Crystal & Case & Theory & Remark & Infrared intensity lost (per cell, as that of one line of the same height) [km/mol] \\
\hline
otherwise bare Si(001)-2×1 & loss peak (mostly the symmetric Si-H stretch of SiH2 bonded to Ge and Si) in the infrared difference spectrum (after less before, reacting groups only, field normal to the surface, 20 cm-1 line width) of the step SiH2* → SiH* + H* (bridging neighbouring atoms of two dimers in one row (Si and Ge)), 2.4 nm² cell & r2SCAN+rVV10 & not checked against measurements; this method's intensities are noisy on Si and Ge, and weak ones by twofold or more; the product may have lower forms & 24 \\
amorphous SiO$_{2}$ with 4.1 OH/nm² & loss peak (mostly the O-H stretch of hydrogen-bonded OH bonded to Si; the higher in wavenumber of 2 such) in the infrared difference spectrum (after less before, reacting groups only, field normal to the surface, 20 cm-1 line width) of the step O-H* + HfCl4 → O-HfCl3* + HCl, 1.5 nm² cell & r2SCAN+rVV10 & not checked against measurements; one small patch, and a learned potential made the glass; the product may have lower forms & 7.7 \\